formula; space group; system; method; remark; ΔEf [eV per atom]
Hf₅N₄; I4/m, No. 87; -; PBEsol; -; -1.71
Sr₂Zr₃O₈; C2/m, No. 12; -; BEEF-vdW; doubtful: it includes the strain energy of another functional's geometry; -3.38
Sn₂Mo₂S₅Se₃; Cm, No. 8; two-dimensional (2D) nanosheet, 1 layer; r2SCAN+D3(BJ); -; -0.43
MgYAg₆; C2/m, No. 12; -; HSE06; -; -0.19